1. Si (silicon), B-Mn pair (B$_{Si}$–Mn$_{i}$), charge 0, spin 2, about Cs symmetry, nucleus: Si with 4 Si at 2.35 to 2.36 Å, 4.8 Å from the atom with the most spin, mean of 2 alike: r2SCAN on HSE06 geometries (remark: the isotropic part lacks core polarization) A$_{iso}$(²⁹Si) -4.96 MHz, silicon-29 dipolar hyperfine coupling constant (A∥ − A$_{iso}$)/2 -0.91 MHz